Computed values

Formula	Theory	Result
tetragonal Hf$_5$Te$_4$ (100) on tetragonal MgGeP$_2$ (100)	r2SCAN+rVV10	shortest distance across 2.50 Å; interface dipole -1.18 eV
tetragonal MgF$_2$ (110) on cubic KH (100), coincidence cell 2	r2SCAN+rVV10	work of separation 0.524 J/m²; shortest distance across 1.94 Å; interface dipole 2.08 eV